rev-vdW-DF2//r²SCAN+rVV10 run on fivefold site on the (100) surface of ScF3, reaction Sc* + 3 F* + en(g) → Sc vacancy + ScF3(en)(g) (en = ethylenediamine) at a top Sc atom (originally bonded to 5 F), surface area of 1.62 nm² per cell (remark: not checked against measurements; includes a rearrangement of the surface; the vacancy's form may be peculiar to r2SCAN+rVV10) finished: overall reaction energy, normalized per atom removed = 3.02 eV
HSE06-D3(BJ)//r²SCAN+rVV10 run on (100) face of β-ZrF4, reaction Zr* + 4 F* + 2 Hacnac(g) → Zr vacancy + ZrF2(acnac)2(g) + 2 HF(g) (acnac = 4-iminopent-2-en-2-olate) at a top Zr atom (originally bonded to 6 F), surface area of 1.54 nm² per cell (remark: r2SCAN+rVV10 missed its lab check on which materials etch) finished: overall reaction energy, normalized per atom removed = 3.00 eV
r²SCAN+rVV10 run on fluorinated monoclinic ZrO2(-111) surface at a F coverage of 18.0 nm⁻², reaction Zr* + 4 F* + 2 iPrOH(g) → Zr vacancy + ZrF2(OiPr)2(g) + 2 HF(g) at a top Zr atom (originally bonded to 6 F; already out on the surface, 6.4 Å from its lattice site), after surface restructuring, in a cell of 1.33 nm² (remark: this method missed its lab check on which materials etch; the last uptake includes an O atom's return to its site; the surface has many rebuilt forms, and lower ones may exist; the surface is metastable, as it has a lower form) finished: overall reaction energy, normalized per atom removed = 3.31 eV
r²SCAN+rVV10 run on alpha-AlF3(11-20), reaction Al* + 3 F* + Zn(C2H5)2(g) → Al vacancy + AlF2(C2H5)(g) + ZnF(C2H5)(g) at a top Al atom (originally bonded to 5 F), surface area of 1.39 nm² per cell (remark: this method missed its lab check on which materials etch) finished: overall reaction energy, normalized per atom removed = 4.83 eV
HSE06-D3(BJ)//r²SCAN+rVV10 run on MgF2 surface with (110) orientation, reaction Mg* + 2 F* + 2 PEt3(g) → Mg vacancy + MgF2(PEt3)2(g) at a top Mg atom (originally bonded to 5 F), surface area of 1.58 nm² per cell (remark: not checked against measurements) finished: overall reaction energy, normalized per atom removed = 3.70 eV
RPBE//r²SCAN+rVV10 run on β-ZrF4(100) with one added ZrF4 unit, reaction Zr* + 4 F* + 4 NH3(g) → Zr(NH2)4(g) + 4 HF(g) at the added Zr atom (originally bonded to 6 F), 1.54 nm² cell (remark: r2SCAN+rVV10 missed its lab check on which materials etch) finished: overall reaction energy, normalized per atom removed = 5.08 eV
rev-vdW-DF2//r²SCAN+rVV10 run on GaF3(01-12) at its sixfold site, reaction Ga* + 3 F* + 3 HCOOH(g) → Ga vacancy + Ga(HCOO)3(g) + 3 HF(g) at a top Ga atom (originally bonded to 6 F), 2.01 nm² cell (remark: r2SCAN+rVV10 missed its lab check on which materials etch) finished: overall reaction energy, normalized per atom removed = 3.10 eV
HSE06-D3(BJ)//r²SCAN+rVV10 run on periodic bulk crystal of InF3 in R-3c, etch reaction InF3(s) + 3 Hacnac(g) → In(acnac)3(g) + 3 HF(g) (acnac = 4-iminopent-2-en-2-olate) (remark: only r2SCAN+rVV10 has a lab check's verdict) finished: overall reaction energy, normalized per atom removed = 2.13 eV
ωB97M-V//r²SCAN+rVV10 run on periodic bulk crystal of LaCl3 in P63/m, etch reaction LaCl3(s) + PF3(g) → LaCl3(PF3)(g) (remark: only r2SCAN+rVV10 has a lab check's verdict) finished: overall reaction energy, normalized per atom removed = 3.39 eV
HSE06-D3(BJ)//r²SCAN+rVV10 run on fluorinated rutile SnO2(110), with 9.3 F per nm², reaction Sn* + 4 F* + 4 SiH4(g) → Sn vacancy + SnH4(g) + 4 SiH3F(g) at a top Sn atom (originally bonded to 5 O and 1 F), 1.29 nm² cell (remark: r2SCAN+rVV10 missed its lab check on which materials etch; sensitive to the slab's thickness; the last uptake includes an O atom's return to its site) finished: overall reaction energy, normalized per atom removed = 2.54 eV
RPBE//r²SCAN+rVV10 run on fluorinated α-Al2O3(0001), with 10.2 F per nm², reaction Al* + 3 F* + 2 CH3CN(g) → Al vacancy + AlF3(CH3CN)2(g) at a top Al atom (originally bonded to 3 F and 3 O), in a rebuilt form of the surface, 1.37 nm² cell (remark: not checked against measurements; the surface has many rebuilt forms, and lower ones may exist) finished: overall reaction energy, normalized per atom removed = 1.46 eV
r²SCAN+rVV10 run on periodic bulk crystal of ZnF2 in P42/mnm, etch reaction ZnF2(s) + 2 Hdmae(g) → Zn(dmae)2(g) + 2 HF(g) (dmae = 2-dimethylaminoethoxide) finished: overall reaction energy, normalized per atom removed = 2.41 eV
ωB97M-V//r²SCAN+rVV10 run on periodic bulk crystal of SnF4 in I4/mmm, etch reaction SnF4(s) + NMe3(g) → SnF4(NMe3)(g) (remark: only r2SCAN+rVV10 has a lab check's verdict) finished: overall reaction energy, normalized per atom removed = 0.41 eV
RPBE//r²SCAN+rVV10 run on periodic bulk crystal of ZnCl2 in Pna21, etch reaction ZnCl2(s) + PEt3(g) → ZnCl2(PEt3)(g) (remark: only r2SCAN+rVV10 has a lab check's verdict) finished: overall reaction energy, normalized per atom removed = -0.35 eV
rev-vdW-DF2//r²SCAN+rVV10 run on NiF2 surface with (110) orientation, reaction Ni* + 2 F* + 2 HNMe2(g) → Ni vacancy + Ni(NMe2)2(g) + 2 HF(g) at a top Ni atom (originally bonded to 5 F), surface area of 1.20 nm² per cell (remark: r2SCAN+rVV10 missed its lab check on which materials etch; its electronic state is in doubt) finished: overall reaction energy, normalized per atom removed = 3.97 eV
HSE06-D3(BJ)//r²SCAN+rVV10 run on bulk SrF2 in Fm-3m, etch reaction SrF2(s) + 2 CF3COOH(g) → Sr(CF3COO)2(g) + 2 HF(g) (remark: only r2SCAN+rVV10 has a lab check's verdict) finished: overall reaction energy, normalized per atom removed = 3.44 eV